First-principles data

CuPt-ordered GaAs0.5Sb0.5(11-20) slab in R3m, film thickness 8.5 Å
functional: PBE+D3(BJ)
ionization potential: 4.72 eV

LaLuO3, (11-20) film, about 8 Å thick (on the ordered crystal's own axes), with Al for the outermost La
functional: SCAN
ionization potential: 7.05 eV

ordered In0.5Ga0.5P0.5As0.5(11-20) slab in R3m, film thickness 8.3 Å
functional: PBEsol+D3(BJ)
ionization potential: 5.06 eV

PVC2, sheet
functional: DFT (LDA)
remark: doubtful
ionization potential: 6.54 eV

O4SiTi(100) slab in Cmmm, film thickness 6.3 Å
functional: DFT-PBEsol
ionization potential: 7.80 eV

ordered Ga0.4Al0.6P0.4As0.6(100) slab in Imm2, film thickness 4.0 Å
functional: DFT-PBE
ionization potential: 5.61 eV

SbSe3Sr in R-3, 2D form, layer count 1
functional: PBE+D3(BJ)
ionization potential: 6.01 eV

AlO2Rb(100) slab in Pna21, film thickness 8.5 Å
functional: HSE06@PBE
ionization potential: 4.40 eV

WMoSe2Te2 in Pmn21, sheet, 1 layer
functional: DFT-PBEsol
remark: doubtful
ionization potential: 4.60 eV

GaIn2Se3, 2D form
functional: PBE0@PBE
remark: doubtful
ionization potential: 6.66 eV

ordered In0.5Ga0.5P(110) slab in Pmn21, film thickness 3.6 Å
functional: PBE+D3(BJ)
ionization potential: 4.69 eV

MoSSe in P-3m1, 2D form, 2-layer
functional: MS2
ionization potential: 4.78 eV

SSeW in P-3m1, 2D form, 4-layer
functional: HSE06@PBE
ionization potential: 4.68 eV

ferroelectric LiO3Ta(11-20) slab in R3c, film thickness 5.2 Å
functional: revPBE
ionization potential: 6.02 eV

AlB3N4, 2D form
functional: DFT-PBEsol
ionization potential: 5.66 eV

ordered Sn0.5Ge0.5Se in Pmc21, 2D form, 2-layer
functional: rev-vdW-DF2
remark: doubtful
ionization potential: 4.94 eV